We ran PBE on InGa4N5 (R3m) (+1.5% shear strain between [11-20] and [1-100]) and found that its m_h* (harmonic average over directions) is 0.346 m0, its strain-induced change in total energy is 0.871 meV per atom and its stress in shear is 1.481 GPa.

When unstrained SiC (alpha, wurtzite, P63mc) is measured, the hole mass is 1 m_e (300 K). We ran BLYP+D3(BJ) on 15R-SiC (R3m) (-0.5% biaxial strain in the (0001) plane) and found that its m_h* (harmonic average over directions) is 0.760 m0.